First-principles data

We ran LAK on r2SCAN geometries on a Ga atom (bonded to 4 O at 1.82 to 1.88 Å) (the higher in coupling of 2 such) in low-density non-crystalline InGaZnO₄ (mass density 5.24 g/cm³) (quenched sample no. 7, free of defects) (remark: such values missed their lab check; a learned potential made the glass) and found that its quadrupole coupling C_Q of ⁷¹Ga is 16.2 MHz.